crystal & case & theory & remark & BE(Zr 3d5/2) relative to E$_{vac}$ of the surface prior to adsorption (single-line experimental calibration) [eV] \\
\hline
clean monoclinic ZrO$_2$(-111) surface & surface Zr atom (bonded to 6 O and 2 H, and to B of the adsorbate; 1.3 Å below the adsorbate-free surface's top heavy atom) beside reacted B2H6 (rearranged), adsorbate coverage of 0.75 per nm² & r²SCAN ΔSCF on r²SCAN+rVV10 geometries & its lab check passed, but had no case like this; its calibration, in a metal, may not carry over; other products may be lower; less sure for a transition metal in a compound & 186.80 \\